Calculated properties

crystal  space group  functional  result
Ag4NiF6  P4/mnc, #128  r2SCAN+U  shortest Ni–F distance 1.98 Å; shortest Ag–F distance 2.46 Å
Y4Zn3Al  Pmmm, #47  r2SCAN meta-GGA  B_0 66 GPa
Ti3IrGa2  C2/c, #15  r2SCAN meta-GGA  average net Bader charge per Ti atom 1.21 e; average net Bader charge per Ir atom -1.90 e; average net Bader charge per Ga atom -0.87 e
CdInGaTe2Se2  C2, #5  r2SCAN+rVV10  m_e* 0.17 m_0